Computed values

CaTa₄O₁₁ (101̄2) with a hexagonal gallium nitride (101̄0) overlayer was studied in r2SCAN+rVV10 with HSE06 band edges, where its valence-band offset (GaN minus CaTa₄O₁₁) equals 1.20 eV and its conduction-band offset (GaN minus CaTa₄O₁₁) equals -0.549 eV. Within r2SCAN+rVV10, magnesium chloride (0001) deposited on Ag₂BaS₂ (0001) is found to have a work of separation W_sep of 0.281 J/m2, a shortest nearest-neighbor distance across the interface of 3.13 Å and a dipole-induced potential shift at the interface of -0.425 eV. Within r2SCAN+rVV10, Ce(001) on BaO-ended BaZrO3(001) (cubic perovskite structure) is found to have an interfacial spacing d of 2.66 Å. GaP0.4375Sb0.5625/AlP on GaAs(001) was studied in HSE06 + SOC, where its conduction-band offset (AlP minus GaP₀.₄₃₇₅Sb₀.₅₆₂₅) equals -0.643 eV, its valence-band offset (GaP₀.₄₃₇₅Sb₀.₅₆₂₅ minus AlP) equals 1.46 eV, its calculated energy gap of GaP₀.₄₃₇₅Sb₀.₅₆₂₅ equals 1.07 eV and its calculated energy gap of AlP equals 1.89 eV. Within r2SCAN+rVV10, titanium cobalt antimonide (110) deposited on Ca₃PN (110) is found to have a work of separation W_sep of 1.21 J/m2, a shortest nearest-neighbor distance across the interface of 1.83 Å and a dipole-induced potential shift at the interface of 2.20 eV. TeO₃ (P4₂/mnm, no. 136) was studied in derived from HSE06 and from an estimate of the branch point (r2SCAN+rVV10), where its shifted BPE referenced to the bottom of the conduction band equals 0.63 eV. MgBe2N2 (P-3m1) was studied in vdW-DF-cx, where its total magnetic moment per atom equals 0.00 μB/atom. trigonal silicon nitride (101̄0) deposited on tungsten disulfide (0001) was studied in r2SCAN+rVV10, where its work of separation W_sep equals 0.628 J/m2, its shortest nearest-neighbor distance across the interface equals 2.33 Å and its dipole-induced potential shift at the interface equals 1.03 eV. Within r2SCAN+rVV10 with HSE06 band edges, titanium nitride (001) on top of lanthanum oxyorthosilicate (100) is found to have an electron Schottky barrier of 1.75 eV. Fm-3m BaF2(111) on P-3m1 CaMg2As2(0001), fit 2 was studied in r2SCAN+rVV10, where its work of separation W_sep equals 0.617 J/m2, its shortest nearest-neighbor distance across the interface equals 1.91 Å and its dipole-induced potential shift at the interface equals -1.20 eV. magnesium bismuthate (100) with a zinc fluoride (100) overlayer was studied in r2SCAN+rVV10 with HSE06 band edges, where its valence-band offset (ZnF₂ minus Bi₂MgO₆) equals -1.26 eV and its conduction-band offset (ZnF₂ minus Bi₂MgO₆) equals 3.82 eV. titanium dioxide (110) (P4₂/mnm) deposited on hexagonal silicon nitride (112̄0) was studied in r2SCAN+rVV10, where its work of separation W_sep equals 2.18 J/m2, its shortest nearest-neighbor distance across the interface equals 1.65 Å and its dipole-induced potential shift at the interface equals -1.45 eV. Within r2SCAN+rVV10, cadmium telluride (111)B deposited on BaMg₂Sb₂ (0001) is found to have a work of separation W_sep of 0.925 J/m2, a shortest nearest-neighbor distance across the interface of 2.77 Å and a dipole-induced potential shift at the interface of 0.708 eV. Within r2SCAN+rVV10 with HSE06 band edges, an AuSn (101̄1) contact on copper indium telluride (001) (remark: this method failed a lab check: a barrier's change between two metals on one substrate) is found to have an electron Schottky barrier of 0.715 eV and a hole Schottky barrier of 0.116 eV. Within HSE06 + SOC, Al0.1875Ga0.8125N/Al0.75Ga0.25N on Al0.625Ga0.375N(0001) is found to have a conduction-band offset (Al₀.₇₅Ga₀.₂₅N minus Al₀.₁₈₇₅Ga₀.₈₁₂₅N) of 0.726 eV, a calculated energy gap of Al₀.₁₈₇₅Ga₀.₈₁₂₅N of 3.66 eV and a calculated energy gap of Al₀.₇₅Ga₀.₂₅N of 4.86 eV. hexagonal cobalt (0001) deposited on boron (101̄1) was studied in r2SCAN+rVV10, where its shortest nearest-neighbor distance across the interface equals 2.10 Å and its dipole-induced potential shift at the interface equals 0.210 eV. Within r2SCAN, Ti₃VC₄ (R3̄m, no. 166) is found to have a ρ_calc of 5.14 g/cm³, a ΔE vs. competing phases of 12 meV atom⁻¹, an atomisation energy per atom of 7.02 eV per atom and a total DOS at the Fermi energy of 0.29 per eV per atom. Within r2SCAN+rVV10 with HSE06 band edges, SrGd₂O₄ (001) with a potassium bromide (100) overlayer (remark: 4f levels left out) is found to have a valence-band offset (KBr minus SrGd₂O₄) of -0.805 eV and a conduction-band offset (KBr minus SrGd₂O₄) of -0.377 eV. platinum monogermanide deposited on silicon (111) was studied in r2SCAN with HSE06 band edges, where its electron Schottky barrier equals 0.656 eV and its hole Schottky barrier equals 0.463 eV. CoGa₃ (100) deposited on cubic copper(I) iodide (110) was studied in r2SCAN+rVV10, where its shortest nearest-neighbor distance across the interface equals 2.44 Å and its dipole-induced potential shift at the interface equals -0.200 eV. potassium (100) deposited on potassium fluoride (100) was studied in r2SCAN+rVV10, where its shortest nearest-neighbor distance across the interface equals 2.71 Å and its dipole-induced potential shift at the interface equals 1.26 eV. Sb₄As₃ (R3̄m, no. 166) was studied in r2SCAN+rVV10, where its volume equals 26.7 Å3/atom. Within r2SCAN+rVV10, WS2 on MoTe2 is found to have a binding energy between the layers of 17.4 meV/Å², a vdW gap width of 3.66 Å and an interface dipole (ID) of 0.0561 eV. tantalum (110) on top of tantalum pentoxide (111) was studied in r2SCAN+rVV10 (remark: this method failed a lab check: a work of adhesion's change between two substrates), where its work of separation W_sep equals 2.34 J/m2, its work of adhesion (lesser of the work of separation and twice the metal surface energy) equals 2.34 J/m2 and its wetting angle θ equals 101 °.